Compound; Space group; Theory; Remark; Enthalpy of formation [eV per atom]
RuPdNi₂B₂; Fmm2, No. 42; PBEsol; -; -0.12
Ta₃Nb; Cmcm, No. 63; WC; doubtful: it includes the strain energy of another functional's geometry; 0.01